Computed values

Zn6S3Se2Te (space group P-4m2) was studied in PBEsol, where its energy of formation equals -0.7 eV/atom.
Within PET-OMAD-S (machine-learned potential), Y2Ir2In (space group Immm) (-3% biaxial strain in the (100) plane) (remark: without LO-TO splitting) is found to have a top optical phonon of 208 cm-1.
Within r2SCAN+rVV10+SOC, Rh3AsP (space group I212121) is found to have a density of states within about 0.2 eV of the Fermi level of 0.469 states/eV per atom.
Ti5NbCN5 (space group P3m1) was studied in SevenNet-0 (machine-learned potential), where its lowest optical phonon at the zone centre (negative if imaginary) equals 92.59 cm⁻¹.
Within optB88-vdW, Mg2Cd2STe3 (space group Cm) (biaxially strained by -2.4% in the (001) plane) is found to have a computed band gap of 1.1 eV.
Within PBEsol, TiAuZnAl (space group F-43m) (remark: without LO-TO splitting) is found to have a top optical phonon of 231 cm-1.
VWTaO6 (space group P42nm) was studied in r2SCAN (remark: not the ground state), where its energy of formation equals -2.6 eV/atom.
ordered Zr0.5Ti0.5Te2 (space group P2/m) (+1.8% shear, axes [010] and [100]) was studied in r2SCAN+D3(BJ), where its lowest optical phonon at the zone centre (negative if imaginary) equals 75.50 cm⁻¹.